Calculated properties

Within HSE06, the (110) surface of InGa3Sb4 (P-43m) (ending in Ga2Sb2 over InGaSb2, from the bulk band edges) is found to have an ionisation energy of 4.8 eV.
Within r²SCAN, hexagonal YInO₃(213̄0) (P6₃cm) (top layer In₀.₅O (out of YInO₃), then half a layer of O, YIn₀.₅O (out of YInO), half a layer of O and YInO₃, from the bulk band edges) is found to have an ionisation energy of 5.9 eV.
Within HSE06, CsTiF₄(100) (P4/nmm) (top layer F, then TiF, from the bulk band edges) is found to have an ionisation energy of 5.8 eV.
Within HSE06, fergusonite YNbO₄(110) (top layer YO, then O, from the bulk band edges) is found to have an ionisation energy of 6.3 eV.
Within HSE06, Ba₈ZrTi₇O₂₄(100) (I4mm) (top layer Ba₈O₈, then ZrTi₇O₁₆, from the bulk band edges) is found to have an ionisation energy of 3.7 eV.
The (130) surface of MgTa2N4 (Cmcm) (ending in N over Mg, from the bulk band edges) was studied in HSE06, where its ionisation energy equals 5.2 eV.
Ba₃MoO₆(111̄) (C2/m) (top layer O, then BaMoO₂, from the bulk band edges) was studied in HSE06, where its ionisation energy equals 5.7 eV.
Within HSE06, Ba₄Ir₃TaO₁₂(101̄4) (R3̄m) (top layer half a layer of Ba₂O₂, then Ir, from the bulk band edges) is found to have an ionisation energy of 3.7 eV.
Within r²SCAN, SrAu₂O₄(101) (I4₁/a) (top layer half a layer of Au, then Sr, from the bulk band edges) is found to have an ionisation energy of 5.3 eV.
Within r²SCAN, LaCuMnSe₃(100) (P2₁/m) (top layer Se, then Mn, Se and La, from the bulk band edges) is found to have an ionisation energy of 5.6 eV.
anti-Ruddlesden–Popper Ca₄As₂O(103) (top layer half a layer of Ca, then As, from the bulk band edges) was studied in r²SCAN, where its ionisation energy equals 2.1 eV.
Within HSE06, MgCd₃Te₄(110) (P4̄3m) (top layer Cd₂Te₂, then MgCdTe₂, from the bulk band edges) is found to have an ionisation energy of 6.0 eV.
Within r²SCAN, the (112) surface of Zn2SeS (P-4m2) (ending in Zn2SeS over Zn2SeS, from the bulk band edges) is found to have an ionisation energy of 6.1 eV.
Within r²SCAN, the (100) surface of Ru2Ge3 (Pbcn) (ending in half a plane of Ge over Ge and 2 Ru, from the bulk band edges) is found to have an ionisation energy of 4.6 eV.
The (103) surface of La2PtO2 (I4/mmm) (ending in O over La, from the bulk band edges) was studied in r²SCAN, where its ionisation energy equals 3.8 eV.
Within HSE06, the (331) surface of Be2C (Fm-3m) (ending in Be over C, from the bulk band edges) is found to have an ionisation energy of 4.6 eV.